r²SCAN+rVV10 predicts that an O vacancy near the interface of SiO2 on the ±c polar faces of 4H-SiC (5.2 Å into the amorphous SiO2 from interface 1, the Si face, (0001), of 4H-SiC against SiO2, total charge 0, reaction: Si-Si + a free H atom → Si• + H-Si, or a bridge of H) (remark: one path at one site in one model; more than one step, with one saddle converged; not checked against measurements) has an ETS relative to the isolated neutral site and a free H atom of -0.11 eV.